Computed values

| formula | space group | case | theory | remark | formation enthalpy [eV/atom] |
|---|---|---|---|---|---|
| Sr3CaRh2Ag2N2 | No. 69 | - | r²SCAN | - | -0.55 |
| CaRhIrSn2 | No. 129 | - | PBEsol | - | -0.54 |
| Ta10Ge5Si | I422 | - | r²SCAN | - | -0.45 |
| ZrNi2In5 | I4/mmm | - | mBEEF | doubtful: it includes the strain energy of another functional's geometry | -0.26 |
| perovskite CdSnO3 | - | - | SevenNet-0 (machine-learned potential) | - | -1.45 |
| TlAu3O6 | C2/m | sheet, 1 layer | r²SCAN+D3(BJ) | - | -0.24 |
| V4N5 | I4/m | - | PBEsol | - | -1.14 |
| ScIrSn | No. 189 | - | HSE06 | doubtful: it includes the strain energy of another functional's geometry | -0.95 |
| Co2GaGe2 | No. 164 | - | MACE-MPA-0 (machine-learned potential) | - | -0.22 |
| CoPtSe4 | No. 10 | - | rVV10 | - | -0.31 |
| Ba2ZrTaO6 | Fm-3m | - | LDA | - | -3.49 |
| Hf2PtGa2 | No. 12 | - | PBEsol | - | -0.74 |
| La3RhIn4 | Im-3m | - | PBEsol | - | -0.20 |
| SrPbZn2O2S2 | No. 156 | - | HSE06 | doubtful: it includes the strain energy of another functional's geometry | -1.46 |
| YAu4Zn3 | No. 166 | - | PET-MAD-S 1.6 (machine-learned potential) | - | -0.47 |
| Hf7ZrC2N2 | No. 5 | - | OFR2 | doubtful: it includes the strain energy of another functional's geometry | -1.07 |
| Mg3Y3Ir2Au | No. 189 | - | PBEsol | - | -0.65 |
| CaZnAs | C2/m | - | PBEsol+D3(BJ) | doubtful: it includes the strain energy of another functional's geometry | -0.74 |
| CaAg2SiSe4 | No. 23 | - | BLYP | doubtful: it includes the strain energy of another functional's geometry | -0.71 |
| Hf3ZrW2Si6C12 | No. 157 | - | PBEsol | - | 0.03 |
| Hf2ZrTiSe8 | No. 3 | - | LDA | doubtful: it includes the strain energy of another functional's geometry | -1.32 |
| Sc2Ni | No. 227 | - | TM | doubtful: it includes the strain energy of another functional's geometry | -0.30 |
| Hf3ZrCo4Ni4In4 | P-43m | - | r²SCAN | - | -0.38 |
| Ce2N2Se | No. 164 | - | PET-OMat-S+D3(BJ) (machine-learned potential) | - | -1.76 |
| Fr2AsOF5 | No. 107 | - | SCAN | doubtful: it includes the strain energy of another functional's geometry | -2.53 |
| In5N4P | No. 160 | - | HSE06 | doubtful: it includes the strain energy of another functional's geometry | 0.12 |
| AgCu2 | No. 151 | - | AM05 | doubtful: it includes the strain energy of another functional's geometry | 0.12 |
| IrSnS4 | No. 10 | ultrathin sheet, 1-layer slab | HSE06+D3(BJ) | doubtful: it includes the strain energy of another functional's geometry | -0.34 |
| Sr2PdZn | No. 160 | - | SevenNet-0 (machine-learned potential) | - | -0.50 |
| TaNbAs2 | Pc | - | PBEsol | - | -0.69 |
| RuAl2 | No. 139 | - | HSE06 | - | -0.88 |
| VAgAl2 | No. 123 | - | PET-OMat-S (machine-learned potential) | - | -0.15 |